Calculated properties

At the DLPNO-CCSD(T)/CBS//B3LYP-D4 plus ωB97M-V/SMD solvation level, the aqueous cleavage of the B-O bond of B(OH)2-OH by H2O2 (keeping its O-O bond) (3 added explicit waters, c(etchant) = 1 mol/L, along the associative path) (remark: this method missed its lab check) shows a free energy of the pre-reaction complex with respect to the isolated reactants at 25 °C of 27.9 kJ mol⁻¹, a relative Gibbs energy of intermediate 1 (adduct, 25 °C, separated reactants = 0) of 69.4 kJ mol⁻¹, a relative free energy at 25 °C of the adduct formed as the second intermediate, with the sum of the isolated reactants set to zero of 50.5 kJ mol⁻¹, a G(TS3, B-O breaking) − ΣG(isolated reactants) at 25 °C of 56.9 kJ mol⁻¹ and a ΔG of the product complex vs. separated reactants (25 °C) of 31.0 kJ mol⁻¹.
According to r2SCAN meta-GGA, F at the Σ7 (321)[-111] symmetric tilt grain boundary in fcc Ir (one solute atom per 0.83 nm²) (remark: only its sign was checked against measurements) has a Rice-Wang change in cleavage work per impurity atom (negative when embrittling), impurity left in place on cleavage of -2.53 eV and a change in the Griffith work of interfacial separation due to the solute (solute left at the site where cleavage finds it) of -0.49 J m⁻².
At the RPBE level, a rhenium-on-nickel substitution in CsCl-type AlNi (remark: not checked against measurements) shows a relaxation volume of 6.0 Å3, a formation energy sensitivity to equibiaxial tensile strain in the (001) plane, ∂E_form/∂ε of -38 meV/% and a strain derivative of the defect formation energy under uniaxial tension along [100] of -12 meV/%.
According to RPBE on rescaled r2SCAN geometries, an unsupported 1.1-nm-thick nanosheet with (100) faces, made of cubic Mo (Im-3m) (slab of 7 atomic layers, ordered N adlayer (10.1 atoms/nm²) on the top surface) (remark: not checked against measurements) has an energy of adsorption per nitrogen atom from 1/2 N2, negative when bound, neglecting zero-point vibrations of -1.51 eV.
According to LAK on r2SCAN geometries, a Zn atom (bonded to 5 O at 1.94 to 2.23 Å) in a-GaZnO (Ga:Zn = 2:1) (quenched structure 1, no defects) (remark: such values missed their lab check; a learned potential made the glass) has an electric quadrupole interaction constant C_Q(⁶⁷Zn) of -16.9 MHz.
At the r2SCAN+rVV10 level, AlN:Dy (33.3 cat%), layered hexagonal structure with the layers fixed flat (fully relaxed, single Al32Dy16N48 SQS) (remark: not checked against measurements) shows a unit-cell parameter a of 3.518 Å and a lattice parameter c of 4.582 Å.
At the r2SCAN+rVV10 level, a free-standing (0001) film of 3 cation layers cut from wurtzite (P63mc) GaN (2×2 cell, with 1 × (N³⁻ added on the positive face and N³⁻ taken off on the negative face) per 35 Å² cell) (remark: not checked against measurements) shows a cation interlayer relaxation Δd_1,2 vs. bulk (counted from the P+ surface) of 0.5 % and a cation interlayer relaxation Δd_2,3 vs. bulk (counted from the P+ surface) of -0.1 %.
At the harmonic transition-state theory on RPBE//rev-vdW-DF2 level, CCHCH2CC* + O* -> CCHCHCC* + OH* on Ru (0001) shows a log10 of the forward rate coefficient in s⁻¹ per surface site at 200 °C, for unit coverages of the reactants of -3.0, a log10 of the forward rate coefficient in s⁻¹ per surface site at 300 °C, for unit coverages of the reactants of -0.2, a log10 of the forward rate coefficient in s⁻¹ per surface site at 400 °C, for unit coverages of the reactants of 1.8 and a log10 of the reverse rate constant in s⁻¹ at 300 °C, per site at unit coverages of 4.5.
According to scalar-relativistic r2SCAN, an isolated pair of neutral Ag and Re atoms (lowest electronic state found, spin-unrestricted) has a number of excess majority-spin electrons at a distance of 0.9 Å of 2, a number of excess majority-spin electrons at a distance of 1 Å of 2, a number of excess majority-spin electrons at a distance of 1.1 Å of 2, a number of excess majority-spin electrons at a distance of 1.2 Å of 2, a number of excess majority-spin electrons at a distance of 1.3 Å of 2 and a number of excess majority-spin electrons at a distance of 1.4 Å of 4.
At the rev-vdW-DF2//r2SCAN+rVV10 level, the reaction 1/2 Cl2(g) → Cl(surface) on initially unpassivated aluminum (100) surface with chlorine adsorbed to an areal density of 3.1 atoms/nm² (1.27 nm² slab cell) (remark: r2SCAN+rVV10 missed its lab check; a rebuilt layer, which a real surface needn't reach) shows a mean reaction energy between zero coverage and this coverage of -2.21 eV and an interval-averaged reaction energy (coverage from 0.8/nm² to the current coverage) of -2.26 eV.
According to HSE06 ΔSCF on r2SCAN+rVV10 geometries, a Si atom (in Cl5Si2; bonded to 2 Cl and Si, and to O of the surface) of reacted Si2Cl6 (split into Cl5Si2 (on O and Zn) and Cl (on Ga)) on bare a-InGaZnO4 surface (0.86 nm⁻² coverage) (remark: not checked against measurements; one small patch, and a learned potential made the glass; other products may be lower) has a Si 2p3/2 binding energy shift relative to Si bonded to 3 Cl and Si in gas-phase Si2Cl6 of -0.89 eV.
According to r2SCAN+rVV10//rev-vdW-DF2, the reaction Rh(C2H4)2* → Rh(C2H4)* + C2H4* on Rh(211) (remark: the same calculation in rev-vdW-DF2 missed its lab check; a pose with a barely broken bond is lower; the barrier may be too low, as DFT didn't follow the whole path; an earlier saddle may be higher; the slab's lower magnetic state isn't used) has an activation barrier relative to the adsorbed reactant of 0.39 eV.
At the HSE06 hybrid DFT level, Cr migration by the interstitial mechanism in C (Fd-3m) (path: the lowest for long-range travel, charge 0) (remark: a rival form or path lies close; the same calculation in r2SCAN missed its lab check) shows an activation volume for migration (positive when the barrier increases with pressure) of 0.8 Å3, a minimum ∂E_m/∂ε_biax over orientations, (001) plane, tensile strain positive of -125 meV/%, a highest slope of migration energy vs. tensile biaxial strain in the (001) plane among hop orientations of 55 meV/%, a (∂E_m/∂ε)_min over orientations, uniaxial stress along [110], tension positive of -127 meV/% and a maximum strain derivative of the migration barrier over orientations, uniaxial stress along [110] (tensile strain positive) of 146 meV/%.
According to r2SCAN meta-GGA, a free-standing [110] nanowire (d = 1.2 nm) of cubic AlRh (Pm-3m) (36-atom Al18Rh18 repeat unit, axial transport at 300 K) (remark: not checked against measurements; a slightly lower magnetic state may exist) has a ballistic conductance at E − E_F = -0.2 eV of 7.00 G₀, a ballistic conductance at E − E_F = -0.1 eV of 9.75 G₀, a ballistic conductance at E − E_F = +0.1 eV of 9.33 G₀ and a ballistic conductance at E − E_F = +0.2 eV of 6.66 G₀.
According to binary-encounter-Bethe (BEB) theory on Hartree-Fock orbitals with an ωB97M-V threshold, gaseous SiH2(OMe) (name: dihydrido(methoxo)silicon) (remark: not checked against measurements) has a total electron ionization cross section at 8 eV of 0.00723 Å², a total electron ionization cross section at 10 eV of 0.315 Å², a total electron ionization cross section at 12 eV of 0.593 Å², a total electron ionization cross section at 15 eV of 1.31 Å², a total electron ionization cross section at 20 eV of 2.92 Å² and a total electron ionization cross section at 30 eV of 5.53 Å².
At the r2SCAN with HSE06 band edges level, interstitial As in diamond-cubic Ge (Fd-3m) (remark: an unsure finite-size correction; a lower state may be missing; a charge may not be stable; this method missed its lab check on levels) shows a zero-phonon line for hole capture in charge state -1 of 0.38 eV, a reorganization energy for hole capture by the q = -1 defect of 0.12 eV, a mean phonon energy of the q → q + 1 hole-capture transition with q = -1 of 24 meV, a lower-bound Huang-Rhys factor for capture of a hole by the defect with charge -1 of 5.0, a classical NMP hole-capture barrier (initial charge state -1) of 0.14 eV and a PL FWHM (300 K, hole capture, initial charge -1) of 0.19 eV.
According to harmonic transition-state theory on r2SCAN+rVV10//rev-vdW-DF2, the reaction Al(CH3CH(CH2)CH3)(Me-amd)* → Al(Me-amd)* + CH3CH(CH2)CH3* on Al-terminated RuAl(100) (Me-amd: N,N'-dimethylacetamidinate) (remark: the same calculation in rev-vdW-DF2 missed its lab check on barriers; the barrier may be far too high, as the path may not begin at the reactant's lowest pose) has a base-10 logarithm of the forward reaction rate constant in s⁻¹ at 200 °C of 2.1, a base-10 logarithm of the forward reaction rate constant in s⁻¹ at 300 °C of 4.2, a base-10 logarithm of the forward reaction rate constant in s⁻¹ at 400 °C of 5.7 and a log10 of the reverse rate constant in s⁻¹ at 300 °C, per site at unit coverages of 8.3.
According to r2SCAN meta-GGA, an O atom (bonded to 1 In and 3 Zn; to 1 In and 4 Zn without the defect; 2.48 Å from the defect) at an O vacancy holding one H (charge +1; as H on metal; the missing O was bonded to 2 In and 2 Zn; nearest metals Zn at 1.8 Å, In at 2.2 Å, In at 2.4 Å, Zn at 2.6 Å and Zn at 3.0 Å) in a-InZnO (In:Zn = 1:3) (remark: such values missed their lab check; a learned potential made the glass; the sign means little, as η is near 1) has an oxygen-17 quadrupolar coupling C_Q of -1.17 MHz and an electric field gradient asymmetry parameter of 0.90.
At the ωB97M-V/SMD//B3LYP-D4 with 12 explicit outer waters level, the aqueous [Sn(HPO4)(OH)2]²⁻ ion (trigonal pyramidal, singlet, ligand bound by 1 phosphoryl O, protonated at phosphoryl O; ligand, in any protonation state: phosphate) shows a total IAO charge of the explicit outer hydration shell of -0.75 e.
According to r2SCAN+rVV10, Ta,N-codoped t-Hf0.5Zr0.5O2 (P42/nmc) with 3.12% Ta on the cation sublattice and 1.56% N on the anion sublattice (fully relaxed, single Zr16Hf15TaO63N SQS) has an effective CN of Ta of 4.6, a mean Ta bond length of 1.957 Å, an effective CN of Hf of 6.6, a mean Hf bond length of 2.137 Å, an effective CN of Zr of 6.7 and a mean Zr bond length of 2.156 Å.
According to RPBE//r2SCAN+rVV10, the reaction CH3* + H* → CH4(g) (recombinative desorption) at the two atoms of one dimer (Ge-CH3 and Ge-H) on otherwise saturated Cl/Si(001)-(2×1) surface (A_cell = 2.36 nm²) (remark: r2SCAN+rVV10 missed its lab check on barriers) has a barrier height ΔE‡ of 2.24 eV and an E_a,rev (from adsorbed products) of 1.59 eV.
At the TASK on r2SCAN+rVV10 geometries level, (0001)-oriented wurtzite AlN between shorted (111)-oriented palladium electrodes (monodomain ferroelectric 8 cation layers thick, fcc Pd constrained to its in-plane lattice, abrupt interfaces) (remark: not checked against measurements) shows an out-of-plane internal field E_int in the film (positive if parallel to the polarization) of -2.5 MV/cm.
According to r2SCAN+rVV10, monoclinic (P21/c) ZrO2 with Ba on 3.12% of the cation sites and compensating vacancies on 1.56% of the O sites (clamped to the polar phase's (001) plane at 0% biaxial strain, in its own lowest orientation, one quasi-random Zr31BaO63 cell) has a V per cation of 35.02 Å3 and a σ_∥ (mean in-plane stress, tensile positive) of -0.7 GPa.
According to HSE06 + a hydrogenic model with r2SCAN's band mass, Cl on O's site in rutile GeO2 (P42/mnm) (remark: the host's gap may be too narrow; this method missed its lab check) has a (0/+1) defect level above the top of the valence band of 3.78 eV and a (0/+1) defect level below the bottom of the conduction band of 0.02 eV.
According to HSE06 on r2SCAN+rVV10 geometries, ferroelectric orthorhombic (Pca2_1) Hf0.25Zr0.75O2 with 3.12% uncompensated oxygen vacancies (per O site) (σ = 0, Zr24Hf8O62 SQS (one configuration), lowest path found for P reversal of 32 f.u., no constraint on the path) (remark: not checked against measurements; its saddle is one of uniform reversal; a path that begins at a vacancy wasn't tried) has a switching barrier E_b of 48.4 meV per formula unit.
According to B3LYP-D4/C-PCM, the fourth transition state in the aqueous cleavage of the Si-N bond of Si(OH)2-NH in the ring Si(OH)2NH(SiH2NH)2 (a cluster model of silicon nitride) by water (helped by H3PO4) (3 further explicit waters, etchant at 1 mol/L, associative path; at this point: Si-N breaks) has a Si(central)–N(leaving) bond length of 2.426 Å and an unsigned wavenumber of the imaginary mode of 161 cm^-1.
At the r2SCAN meta-GGA level, S bound to the Ti vacancy in tetragonal AlTi (P4/mmm) (4 Ti and 8 Al around the sulfur atom) (remark: run without spin, though r2SCAN would give the crystal moments) shows a q_Bader(S) of -1.46 e and a sulfur atomic volume V from Bader partitioning of 19.9 Å3.
According to scalar-relativistic Hartree-Fock, a two-atom system of uncharged Mg and Ca in free space (lowest-energy electronic solution found, vs. two non-interacting atoms) (remark: not checked against measurements) has an interatomic potential energy U(r) at r = 1.5 Å of 14.92 eV, an interatomic potential energy U(r) at r = 1.6 Å of 11.48 eV, an interatomic potential energy U(r) at r = 1.8 Å of 7.362 eV, an interatomic potential energy U(r) at r = 2 Å of 5.012 eV, an interatomic potential energy U(r) at r = 2.2 Å of 3.342 eV and an interatomic potential energy U(r) at r = 2.4 Å of 2.234 eV.
At the PBEsol on HSE06 geometries level, the model's 13 Ga atoms bonded to five O in the amorphous InGa3Zn2O8 in a stack of amorphous HfO2/amorphous InGa3Zn2O8 heterostructure (remark: atoms' shifts narrowly missed their lab check; one small model of the interface) shows an average initial-state Ga 2p core-level shift relative to the mean binding energy inside the amorphous InGa3Zn2O8 of -0.01 eV, a lowest initial-state Ga 2p BE shift with respect to the average line position inside the a-InGa3Zn2O8 of -0.55 eV and a max. initial-state Ga 2p BE shift (vs. mean BE inside the a-InGa3Zn2O8) of 0.40 eV.
At the r2SCAN meta-GGA level, an O atom (bonded to 2 In and 2 Zn; 2.80 Å from the defect) at interstitial H (charge -1; as H on metal; nearest metals Zn at 1.7 Å, In at 2.0 Å, Zn at 3.0 Å, In at 3.0 Å and Zn at 3.5 Å) in amorphous 2:1:3 indium-gallium-zinc oxide (remark: such values missed their lab check; a learned potential made the glass; usually not the lowest form at this charge) shows an oxygen-17 quadrupolar coupling C_Q of 3.12 MHz and an electric field gradient asymmetry parameter of 0.33.
At the LAK ΔSCF on r2SCAN geometries level, an Al atom (bonded to 8 Ti at 2.66 to 2.78 Å and 1 La at 3.31 Å; bonded to the added La; 0.4 Å into the electrode from the electrode's outer plane) at La on Hf's site (2.8 Å into the monoclinic HfO2(001) from the electrode's outer plane) in a stack of m-HfO2(001) between two Ti3AlC(001) contacts (remark: atoms' shifts narrowly missed their lab check; one small model of the interface; the stack's own moments are left out; the frozen core made Al's shifts 12% off in test molecules) shows a defect-induced shift in the Al 2p binding energy of the same atom of -0.16 eV.
According to PBEsol + Boltzmann transport with a constant mean free path, rhombohedral Ni4Ti3 (R-3) (after r2SCAN structural relaxation) (remark: not checked against measurements) has a [ρ(B) − ρ(0)]/ρ(0) (orbital, B ⊥ J, mean of three axes, Bλ = 100 T nm) of 2.8 %, a [ρ(B) − ρ(0)]/ρ(0) (orbital, B ⊥ J, mean of three axes, Bλ = 1000 T nm) of 60 %, an orbital magnetoresistance with field parallel to current (average of three axes, B times mean free path = 100 T nm) of 1.6 % and an orbital magnetoresistance with field parallel to current (average of three axes, B times mean free path = 1000 T nm) of 29 %.